Bi₃SbSeTe₅ [Cm, monoclinic], two-dimensional structure, 1 layer by DFT-LDA (remark: doubtful) -> ionization potential 5.60 eV
WSSe [R3m, rhombohedral], two-dimensional structure, 2 layers by DFT-LDA (remark: doubtful) -> ionization potential 4.62 eV
AlIn₃P₄(010) [Cm, monoclinic], 6.2 Å film by revPBE -> ionization potential 5.22 eV
CdHg₄SeTe₄(112̄0) [R3m, rhombohedral], 9.1 Å film by r2SCAN0 -> ionization potential 5.93 eV
rhombohedral Sb₂Te₃ [R3̄m, rhombohedral], two-dimensional structure, 1 layer by HSEsol -> ionization potential 5.34 eV
Zn₅S₂Se₃(100) [I4̄m2, tetragonal], 4.0 Å film by PBE+D4 -> ionization potential 5.75 eV
rhombohedral LaGaO3 [R-3c], (11-20) surface, 5.6 Å film by DFT (PBE) -> ionization potential 5.78 eV
Zr3HfSe8, sheet by DFT-LDA (remark: doubtful) -> ionization potential 5.96 eV